Formula; Symmetry; System; Method; Lowest zone-center optical phonon frequency (negative if imaginary) [cm^-1]
NiCoFe; I4mm; -; PET-OMat-S (machine-learned potential); 201.0
Cd2SeTe; R3m; +2% biaxial strain in the (0001) plane; PET-MAD-S 1.6+D3(BJ) (machine-learned potential); 29.19
H-phase AlTi2C; -; 3 GPa; PBE; 98.83
GeSb2S2Te2; Imm2; -; PET-OMat-S (machine-learned potential); -115.2
WC-type chromium monocarbide; -; -; PBE; 541.3
ordered W0.5Mo0.5Se2; -; free-standing 2D crystal, uniaxial strain εxx = +2.4%, x ∥ shortest lattice vector; PET-OMat-S (machine-learned potential); 99.44
NiW; P4/mmm; (001)-plane biaxial strain: -3.6%, cell clamped out of plane; PBEsol; 200.1
beta-lithium aluminide; Fd-3m; (001) in-plane biaxial strain of +0.75%; PBEsol; 267.9
Al2ScLaO6; Imm2; -; SevenNet-l3i5 (machine-learned potential); -107.0
hunchunite (PbAu2); -; (001) in-plane biaxial strain of -2%; r2SCAN; -27.39
IrPd3; Pm-3m; -; PBEsol; 142.6
VTiSi2; R-3m; -; PBEsol; 219.6